amorphous ternary oxide containing indium and gallium in a mole ratio of 1 to 5, O atom (neighbours Ga at 1.86 Å (which has 4 O), Ga at 2.00 Å (5 O), Ga at 2.05 Å (5 O), In at 2.42 Å (6 O); 2.88 Å from the defect) at interstitial H (charge -1; as H on metal; nearest metals Ga at 1.9 Å, In at 1.9 Å, Ga at 3.0 Å, Ga at 3.2 Å and Ga at 3.5 Å) by r²SCAN ΔSCF (remark: not checked against measurements; a learned potential made the glass; usually not the lowest form at this charge; without the cell's charged background, about 0.2 eV higher per unit of positive charge) → XPS chemical shift ΔEb of the O 1s level relative to its mean in the defect-free film 0.54 eV
cubic GaAs, Si-Si pair (Si_As–Si_As), charge -1, spin 1/2, about C2v symmetry, nucleus: As with 4 Ga at 2.45 to 2.46 Å, 8.05 Å from the atom with the most spin, mean of 2 alike by r²SCAN on HSE06 geometries (remark: probably depends on the cell's size; the isotropic part lacks core polarization; in a test radical the isotropic part was over 25% off the all-electron value) → isotropic part of the ⁷⁵As hyperfine interaction 5.53 MHz, ⁷⁵As anisotropic hyperfine constant b (A∥ = a + 2b) 8.39 MHz